| Compound | Symmetry | System | experimental value | Theory | Remark | Result |
|---|---|---|---|---|---|---|
| tetragonal Th₅Sn₃ intermetallic | I4/mcm | (110) slab | - | PBE | - | surface energy 1.06 J m-2 |
| tetragonal cesium technetium phosphide CsTc₂P₂ | I4/mmm | - | - | PBE | - | net magnetization 0.00 μB per atom |
| rhombohedral MgSeO₃ | R3̄ | - | MgSeO3 (phase not stated): formation enthalpy = -899.75 kJ/mol (298 K) | HSE06+D3 | - | ΔEf -1.70 eV atom⁻¹ |
| ScZr2W6 | P-3m1 | (0001) surface, another cut | - | r²SCAN | - | surface energy 2.67 J m-2 |
| Cu/Ru(0001), 160 °C, 100 Pa | - | - | - | RPBE | counted from water less hydrogen | energy of O(ads) 0.75 eV |
| Na2ScBr4F | I4/m | - | - | r2SCAN+rVV10 | - | average volume per atom 27.7 Å³ per atom |
| tetragonal titanium copper antimonide Ti₂CuSb₃ | P4̄m2 | - | - | r²SCAN | - | mass density 7.35 g/cm3; energy above the convex hull of competing phases 71 meV/atom; cohesive energy Ec 3.81 eV atom⁻¹; D(EF) 0.61 per eV per atom |
| H\|Si4\|Br at +1.5% strain with 17×10¹² electrons per cm² | - | - | - | Our DFT code (LDA, rigid bands) | - | band gap change due to the Stark effect -88 meV; gate voltage 1.75 V; CET 1.76 nm |
| (001)-oriented tetragonal thorium ruthenium phosphide ThRu₂P₂ surface | I4/mmm | - | - | r²SCAN | - | surface energy 1.32 J m-2 |
| Ge_(1−x)Si_x (x = 10%) doped with 10^18 cm⁻³ Ga and grown at 900 °C | - | - | - | VASP (PBEsol) | - | log10 of the hole concentration in cm⁻³ 18.89 |
| Pb6BeI14 | R3 | - | - | r2SCAN+rVV10 | without LO-TO splitting | ω_max(Γ) 528 1/cm |
| rhombohedral Y₂PBr₂ | R3̄m | - | - | rev-vdW-DF2 | - | average volume per atom 26.9 Å³ per atom |